First-principles data

We ran r2SCAN+rVV10 on Na5Bi4 (space group I4/mmm) and found that its E_form is -0.34 eV/atom.
When SrBiI (space group P21/m) is calculated with r2SCAN+rVV10, the E_form is -1.37 eV/atom.